Calculated properties

Crystal, System, Functional, Remark, Quadrupole coupling C_Q of ¹⁷O [MHz]
amorphous InGaO_x (In/Ga = 1/5), "O atom (bonded to 2 In and 1 Ga; 2.74 Å from the defect) at interstitial H (charge +1; as a hydroxyl; nearest metals Ga at 2.4 Å, Ga at 2.5 Å, Ga at 2.7 Å, Ga at 2.7 Å and In at 3.5 Å)", LAK on r²SCAN geometries, such values missed their lab check; a learned potential made the glass; includes a lasting rearrangement of the glass, 4.92